With r²SCAN+rVV10, we obtain for LiAl2SbN4 in Pc a density of 4.31 g/cm3, an E_compound − E_competing phases of 78 meV/atom and an atomisation energy per atom of 4.78 eV per atom.
With DFT-r2SCAN, we obtain for GdLiO2 in Pnma, orthorhombic an enthalpy of formation of -3.1 eV per atom.
Calculations on barite-type KClO4 with DFT-HSE06 yield an enthalpy of formation of -0.6 eV per atom. In the lab, it shows a formation enthalpy of -433 kJ/mol (298 K).
Calculations on LiS·H2O in C2/m, monoclinic with DFT-r2SCAN yield an enthalpy of formation of -1.0 eV per atom.
Calculations on FeK2IO6 in Fm-3m, cubic with DFT-HSE06 yield a calculated energy band gap of 2.4 eV.
Calculations on MnBr2 in P-31m, trigonal with r²SCAN+U+rVV10 yield a cell volume per atom of 26 Å3/atom.
Calculations on MgScB in Cmcm, orthorhombic with DFT-r2SCAN yield an enthalpy of formation of -0.4 eV per atom.
Calculations on CaNaBr3 in R-3, rhombohedral with DD-RSH-CAM with spin-orbit coupling yield a calculated DD-RSH-CAM Eg(min. direct) − Eg(fundamental) of 0.00 eV.
Calculations on Cd2Ba3Sb2Te2 in R-3m, rhombohedral with DFT-HSE06 yield a calculated minimum direct energy gap of 0.69 eV.
With HSEsol, we obtain for ZnCu2B2S5 in C2, monoclinic an enthalpy of formation of -0.6 eV per atom.
With DFT-r2SCAN, we obtain for LiYSe2 in R-3m a density of 4.54 g/cm3, an E_compound − E_competing phases of -48 meV/atom and an atomisation energy per atom of 4.65 eV per atom.
With DFT-r2SCAN, we obtain for Ga2Mn in P4/mmm, tetragonal a bulk modulus B0 of 77 GPa.
With r²SCAN+rVV10, we obtain for AlLuSe3 in Pnma, orthorhombic a calculated energy band gap of 2.5 eV.
With r²SCAN+U, we obtain for FeNiLiCl6 in Pnn2, orthorhombic a maximum altermagnetic spin splitting of 0.18 eV, an average altermagnetic (AM) splitting of opposite-spin bands of 0.029 eV and an energy of the lowest non-altermagnetic order relative to the lowest altermagnetic order of 1.3 meV per magnetic atom.
With DFT-r2SCAN, we obtain for TlSr2RuO6 in C2/m a density of 7.02 g/cm3, an E_compound − E_competing phases of 16 meV/atom and an atomisation energy per atom of 4.82 eV per atom.
Calculations on AuClF in I-42d, tetragonal with rev-vdW-DF2 yield an E_compound − E_competing phases of 58 meV/atom.
Calculations on Cs2HgGeF6 in Fm-3m with DFT-r2SCAN yield an enthalpy of formation of -2.6 eV per atom.
Calculations on ReCuN2 in P-6m2, hexagonal with DFT-r2SCAN yield a magnetization M of 0.0 μB per atom.
Calculations on Fe2O5As in C2/c, monoclinic with PBE0 yield a magnetization M of 0.0 μB per atom.
Calculations on GaCuBr4 in I-4, tetragonal with r²SCAN+rVV10 yield a density of 4.50 g/cm3, an E_compound − E_competing phases of -28 meV/atom and an atomisation energy per atom of 2.94 eV per atom.
Calculations on VCs2F6 in P63mc, hexagonal with r²SCAN+rVV10 (remark: the magnetic order is undecided) yield a maximum atomic magnetic moment μ_max of 0.77 μB, a μ0M of 0.07 T and an energy gain of the FM state over the most stable alternative spin configuration of 0.0 meV per magnetic atom.
With r²SCAN+U, we obtain for V2YCaO6 in P1, triclinic a maximum atomic magnetic moment μ_max of 1.36 μB, a μ0M of 0.00 T and an energy gain of the FM state over the most stable alternative spin configuration of -1.8 meV per magnetic atom.
Calculations on AgCsF4 in C2/m, monoclinic with DFT-r2SCAN yield a density of 3.93 g/cm3, an E_compound − E_competing phases of 47 meV/atom and an atomisation energy per atom of 3.06 eV per atom.
With DFT-r2SCAN, we obtain for Cu2SmO4 in C2/c, monoclinic (remark: 4f levels left out) a calculated energy band gap of 0.4 eV.
With DFT-r2SCAN, we obtain for Zr4C3O in Pm-3m a cell volume per atom of 13 Å3/atom.
With DFT-PBE, we obtain for Ru2VTa in P4/mmm, tetragonal a density of 12.19 g/cm3, an E_compound − E_competing phases of -15 meV/atom, an atomisation energy per atom of 7.04 eV per atom and a density of states at the Fermi level of 0.98 per eV per atom.
Calculations on Zn4KP3 in R-3m, rhombohedral with DFT-r2SCAN yield a magnetization M of 0.0 μB per atom.
Calculations on CaLi2SiS4 in I-42m, tetragonal with r²SCAN+rVV10 yield a cell volume per atom of 19 Å3/atom.
With DFT-r2SCAN, we obtain for TlSrLi in P-62m, hexagonal a density of 5.36 g/cm3, an E_compound − E_competing phases of 49 meV/atom and an atomisation energy per atom of 2.14 eV per atom.
With DFT-HSE06, we obtain for Bi2CsF7 in P-3m1, trigonal a calculated energy band gap of 6.4 eV.
Calculations on CoSr2H5 in P4/nmm, tetragonal with DFT-PBE yield a magnetization M of 0.0 μB per atom.
Calculations on NaMoO3 in P-1 with r²SCAN+U yield an enthalpy of formation of -2.1 eV per atom.